First-principles data

Calculations on the (110) surface of Sc4RhPd3 [P4/mmm] (4.5 Å film) with DFT-LDA (remark: doubtful: it includes the strain energy of another functional's geometry) yield a surface energy γ of 1.6 J/m².

With HSE06 hybrid DFT, we obtain for the (110) surface of PdAl [P213] (3.4 Å film) (remark: doubtful: it includes the strain energy of another functional's geometry) a surface energy γ of 1.7 J/m².